Simulation summary

C6* chain cleavage to CCCCC* and C* on Mo(110), chain-C6: a chain of bare carbon atoms
functional: harmonic transition-state theory on RPBE//rev-vdW-DF2
log10 of the forward rate constant in s⁻¹ (200 °C): -1.9
log10 of the forward rate constant in s⁻¹ (300 °C): 0.8
log10 of the forward rate constant in s⁻¹ (400 °C): 2.7
log10 of the backward rate constant in s⁻¹ (300 °C, per site at unit coverages): 0.7

decomposition of adsorbed CNH$_2$ to adsorbed NH$_2$ and adsorbed atomic carbon on the Rh(111) surface
functional: harmonic transition-state theory on r²SCAN+rVV10//rev-vdW-DF2
remark: the same calculation in rev-vdW-DF2 missed its lab check on barriers; the slab's lower magnetic state isn't used
log10 of the forward rate constant in s⁻¹ (200 °C): -6.1
log10 of the forward rate constant in s⁻¹ (300 °C): -2.9
log10 of the forward rate constant in s⁻¹ (400 °C): -0.7
log10 of the backward rate constant in s⁻¹ (300 °C, per site at unit coverages): -0.4

the reaction CH2C(CH)O* → CH2C(C)O* + H* on Ru(0001)
functional: harmonic transition-state theory on RPBE//rev-vdW-DF2
log10 of the forward rate constant in s⁻¹ (200 °C): 9.7
log10 of the forward rate constant in s⁻¹ (300 °C): 10.3
log10 of the forward rate constant in s⁻¹ (400 °C): 10.8
log10 of the backward rate constant in s⁻¹ (300 °C, per site at unit coverages): 7.7

the reaction HCl* → Cl* + H* on Co/Si-terminated CoSi(100) precovered with 8.5 Cl per nm², 1.17 nm² cell
functional: harmonic transition-state theory on RPBE//rev-vdW-DF2
remark: the surface itself rearranges
log10 of the forward rate constant in s⁻¹ (200 °C): -2.9
log10 of the forward rate constant in s⁻¹ (300 °C): -0.5
log10 of the forward rate constant in s⁻¹ (400 °C): 1.3
log10 of the reaction probability per collision from the gas (300 °C, if the layer doesn't block it): -15.2

reaction Ti(N(CH3)2)3(NH2)(Cp)* → Ti(N(CH3)2)3Cp(NH)* + H* on N/Ti-terminated TiN(100)
functional: harmonic transition-state theory on rev-vdW-DF2
remark: this method missed its lab check on barriers
log10 of the forward rate constant in s⁻¹ (200 °C): 2.6
log10 of the forward rate constant in s⁻¹ (300 °C): 4.3
log10 of the forward rate constant in s⁻¹ (400 °C): 5.6
log10 of the backward rate constant in s⁻¹ (300 °C, per site at unit coverages): 7.7

the reaction CH3C(O)NC* → CH3CO* + CN* on Ir(111)
functional: harmonic transition-state theory on optB88-vdW//rev-vdW-DF2
remark: the same calculation in rev-vdW-DF2 missed its lab check on barriers
log10 of the forward rate constant in s⁻¹ (200 °C): 1.0
log10 of the forward rate constant in s⁻¹ (300 °C): 2.9
log10 of the forward rate constant in s⁻¹ (400 °C): 4.3
log10 of the backward rate constant in s⁻¹ (300 °C, per site at unit coverages): 4.2

elementary step CH$_2$OH* + * → CHOH* + H* on C54-TiSi$_2$(111) with Si termination
functional: harmonic transition-state theory on optB88-vdW//rev-vdW-DF2
remark: the same calculation in rev-vdW-DF2 missed its lab check on barriers
log10 of the forward rate constant in s⁻¹ (200 °C): 4.5
log10 of the forward rate constant in s⁻¹ (300 °C): 6.0
log10 of the forward rate constant in s⁻¹ (400 °C): 7.1
log10 of the backward rate constant in s⁻¹ (300 °C, per site at unit coverages): 9.6

the reaction SiCl3N(CH3)2* → SiCl2N(CH3)2* + Cl* on Si-terminated CoSi2(111)
functional: harmonic transition-state theory on r²SCAN+rVV10//rev-vdW-DF2
remark: the same calculation in rev-vdW-DF2 missed its lab check on barriers
log10 of the forward rate constant in s⁻¹ (200 °C): 2.9
log10 of the forward rate constant in s⁻¹ (300 °C): 4.4
log10 of the forward rate constant in s⁻¹ (400 °C): 5.5
log10 of the backward rate constant in s⁻¹ (300 °C, per site at unit coverages): -6.2
log10 of the reaction probability per collision from the gas (300 °C): -7.8

Al(N(CH$_3$)$_2$)2Cl → Al(N(CH$_3$)$_2$)Cl + N(CH$_3$)$_2$ (all species adsorbed, Al$_3$Sc(111), Al/Sc termination)
functional: harmonic transition-state theory on optB88-vdW//rev-vdW-DF2
remark: the same calculation in rev-vdW-DF2 missed its lab check on barriers
log10 of the forward rate constant in s⁻¹ (200 °C): 6.1
log10 of the forward rate constant in s⁻¹ (300 °C): 7.3
log10 of the forward rate constant in s⁻¹ (400 °C): 8.2
log10 of the backward rate constant in s⁻¹ (300 °C, per site at unit coverages): 7.7
log10 of the reaction probability per collision from the gas (300 °C): 0.0

dissociation step *WO(CH$_3$)F$_3$ → *WOF$_3$ + *CH$_3$ on the (110) facet of W
functional: harmonic transition-state theory on rev-vdW-DF2
remark: this method missed its lab check on barriers
log10 of the forward rate constant in s⁻¹ (200 °C): 8.0
log10 of the forward rate constant in s⁻¹ (300 °C): 9.0
log10 of the forward rate constant in s⁻¹ (400 °C): 9.7
log10 of the backward rate constant in s⁻¹ (300 °C, per site at unit coverages): -1.0

F atom transfer from adsorbed SiFI3 to the Si-terminated (112) surface of tetragonal MoSi2, leaving SiI3*
functional: harmonic transition-state theory on rev-vdW-DF2
remark: this method missed its lab check on barriers; an adsorbate has partly split; the path may rise further; a lower path, on which other bonds change too, may exist; the barrier may be far too high, as the path may not begin at the reactant's lowest pose; only an estimate, as no saddle converged
log10 of the forward rate constant in s⁻¹ (200 °C): -9.3
log10 of the forward rate constant in s⁻¹ (300 °C): -5.8
log10 of the forward rate constant in s⁻¹ (400 °C): -3.2

Cl atom transfer from adsorbed AlClF to the Al-terminated Al$_3$Ti(110) surface, leaving AlF*
functional: harmonic transition-state theory on r²SCAN+rVV10//rev-vdW-DF2
remark: the same calculation in rev-vdW-DF2 missed its lab check on barriers
log10 of the forward rate constant in s⁻¹ (200 °C): 7.3
log10 of the forward rate constant in s⁻¹ (300 °C): 8.3
log10 of the forward rate constant in s⁻¹ (400 °C): 9.0
log10 of the backward rate constant in s⁻¹ (300 °C, per site at unit coverages): 12.1